{"compound": "ScAl2F9", "space_group": "P-3m1", "method": "r2SCAN + spin-orbit coupling", "r²SCAN energy gap with spin-orbit interaction [eV]": 7.44}
{"compound": "C7H9N3S", "space_group": "P2_1/c, #14", "method": "r2SCAN + spin-orbit coupling", "r²SCAN energy gap with spin-orbit interaction [eV]": 3.48}
{"compound": "Br2Cs2F2Pd", "space_group": "Pmm2, #25", "method": "r2SCAN + spin-orbit coupling", "r²SCAN energy gap with spin-orbit interaction [eV]": 1.64}
{"compound": "BiBrPbS2", "space_group": "P2_1/m, #11", "method": "r2SCAN + spin-orbit coupling", "r²SCAN energy gap with spin-orbit interaction [eV]": 1.27}
{"compound": "C6H8AuN3", "space_group": "C2/m, #12", "method": "r2SCAN + spin-orbit coupling", "r²SCAN energy gap with spin-orbit interaction [eV]": 1.72}
{"compound": "Cs5AtBr4", "space_group": "Immm", "method": "r2SCAN + spin-orbit coupling", "r²SCAN energy gap with spin-orbit interaction [eV]": 3.41}
{"compound": "C6H14ClNO6", "space_group": "P2_1, #4", "method": "r2SCAN + spin-orbit coupling", "r²SCAN energy gap with spin-orbit interaction [eV]": 5.84}
{"compound": "Cl10Hg3Rb4", "space_group": "I4/mmm, #139", "method": "r2SCAN + spin-orbit coupling", "r²SCAN energy gap with spin-orbit interaction [eV]": 0.37}
{"compound": "F8Mg3Na2", "space_group": "C2/m, #12", "method": "r2SCAN + spin-orbit coupling", "r²SCAN energy gap with spin-orbit interaction [eV]": 7.62}
{"compound": "Br5Cl2Cs3Ge2", "space_group": "I4/mmm, #139", "method": "r2SCAN + spin-orbit coupling", "r²SCAN energy gap with spin-orbit interaction [eV]": 0.98}
{"compound": "KNa3Ag2As2", "space_group": "Pm", "method": "r2SCAN + spin-orbit coupling", "r²SCAN energy gap with spin-orbit interaction [eV]": 0.97}
{"compound": "orthorhombic Sb2Se3", "space_group": "Pnma", "method": "r2SCAN + spin-orbit coupling", "r²SCAN energy gap with spin-orbit interaction [eV]": 1.04, "experiment": "band gap = 1.2 eV (orthorhombic, 0 K, approximate)"}
{"compound": "BrHOSn", "space_group": "C2/m, #12", "method": "r2SCAN + spin-orbit coupling", "r²SCAN energy gap with spin-orbit interaction [eV]": 2.36}
{"compound": "AgKORb2", "space_group": "P4/mmm, #123", "method": "r2SCAN + spin-orbit coupling", "r²SCAN energy gap with spin-orbit interaction [eV]": 0.37}
{"compound": "As6Ca5Si2", "space_group": "Pbam, #55", "method": "r2SCAN + spin-orbit coupling", "r²SCAN energy gap with spin-orbit interaction [eV]": 0.14}
{"compound": "As2Cs2H2O7", "space_group": "C2/c, #15", "method": "r2SCAN + spin-orbit coupling", "r²SCAN energy gap with spin-orbit interaction [eV]": 4.61}
{"compound": "MgO", "space_group": "Ibam", "method": "r2SCAN + spin-orbit coupling", "r²SCAN energy gap with spin-orbit interaction [eV]": 3.75, "experiment": "MgO (rock-salt, Fm-3m): band gap = 7.8 eV (approximate)"}
{"compound": "FrLiTe", "space_group": "P4/nmm", "method": "r2SCAN + spin-orbit coupling", "r²SCAN energy gap with spin-orbit interaction [eV]": 2.20}
{"compound": "BaCuFSe", "space_group": "P4/nmm, #129", "method": "r2SCAN + spin-orbit coupling", "r²SCAN energy gap with spin-orbit interaction [eV]": 1.68, "experiment": "band gap = 3.0 eV (298 K, bulk sample, undoped)"}
{"compound": "F4K2O2W", "space_group": "C2/m, #12", "method": "r2SCAN + spin-orbit coupling", "r²SCAN energy gap with spin-orbit interaction [eV]": 2.86}
{"compound": "Na2Ca4ZrNbSi4O17F", "space_group": "P21", "method": "r2SCAN + spin-orbit coupling", "r²SCAN energy gap with spin-orbit interaction [eV]": 4.52}
{"compound": "BaMgPF", "space_group": "P4/nmm", "method": "r2SCAN + spin-orbit coupling", "r²SCAN energy gap with spin-orbit interaction [eV]": 2.11}
{"compound": "MoO2Cl2", "space_group": "Pmm2", "method": "r2SCAN + spin-orbit coupling", "r²SCAN energy gap with spin-orbit interaction [eV]": 1.74}
{"compound": "InNa2S4Tl", "space_group": "P2/m, #10", "method": "r2SCAN + spin-orbit coupling", "r²SCAN energy gap with spin-orbit interaction [eV]": 1.04}